Simulation summary

Crystal & Space group & Case & Theory & Result \\
\hline
wurtzite zinc oxide & - & Zn-site vanadium, charge +1, spin 1, about C3v symmetry, nucleus: Zn with 4 O at 1.95 to 2.04 Å, 3.22 Å from the atom with the most spin, mean of 3 alike & HSE06 hybrid DFT & ⁶⁷Zn quadrupolar coupling constant C$_Q$ 13.7 MHz; quadrupole asymmetry parameter 0.26; site spin magnetisation (Voronoi-cell integration) 0.002 electrons; PAW-sphere s spin population of the atom 0.001 electrons; local p-channel spin population (PAW-sphere projection) 0.001 electrons \\
InGaZnO4 & P2/m & Ir on Ga's site, Ga and Zn ordered in rows, charge 0, spin 1, about Cs symmetry, nucleus: Zn with 4 O at 1.96 to 2.00 Å, 3.44 Å from the atom with the most spin, mean of 2 alike & r2SCAN on HSE06 geometries & ⁶⁷Zn quadrupolar coupling constant C$_Q$ 5.25 MHz; site spin magnetisation (Voronoi-cell integration) 0.011 electrons \\